Crystal; Symmetry; System; Theory; Remark; Result
beta-RhLiO2; -; temperature: 300; Boltzmann equation in r2SCAN; -; mean ratio of phonon line width to phonon frequency at 300 K (DFT-BTE, r2SCAN) 8.5 %
beta-K2SO4-type Cs2SeO4; Pnma; temperature: 300; Boltzmann equation in r2SCAN; -; mean ratio of phonon line width to phonon frequency at 300 K (DFT-BTE, r2SCAN) 23.9 %
BeBaRb2I6; Cmc21; temperature: 300; Boltzmann equation in r2SCAN; -; mean ratio of phonon line width to phonon frequency at 300 K (DFT-BTE, r2SCAN) 9.5 %
LiLuO2; I41/amd; temperature: 300; Boltzmann equation in r2SCAN; -; mean ratio of phonon line width to phonon frequency at 300 K (DFT-BTE, r2SCAN) 22.7 %
LuRhO3; Pnma; temperature: 300; Boltzmann equation in r2SCAN; -; mean ratio of phonon line width to phonon frequency at 300 K (DFT-BTE, r2SCAN) 14.3 %
K4MgZnO4; I222; temperature: 300; Boltzmann equation in r2SCAN; -; "mean ratio of phonon line width to phonon frequency at 300 K (DFT-BTE, r2SCAN) 5.0 %; fractional contribution of intermode tunnelling to κ_ph at T = 300 K from the phonon Boltzmann equation in r2SCAN 24 %"
Cs4LuSc3O8; P212121; -; Boltzmann equation in r2SCAN; -; mean ratio of phonon line width to phonon frequency at 300 K (DFT-BTE, r2SCAN) 17.1 %
BiAgSbAs5P8; Pnma; temperature: 300; Boltzmann equation in r2SCAN; relaxed again to an a axis 6% longer than its try's; mean ratio of phonon line width to phonon frequency at 300 K (DFT-BTE, r2SCAN) 4.4 %
Cd4B6O12S; I-43m; temperature: 300; Boltzmann equation in r2SCAN; -; mean ratio of phonon line width to phonon frequency at 300 K (DFT-BTE, r2SCAN) 1.3 %
Zn3Ca3Te2O12; Ia-3d; temperature: 300; Boltzmann equation in r2SCAN; -; mean ratio of phonon line width to phonon frequency at 300 K (DFT-BTE, r2SCAN) 2.1 %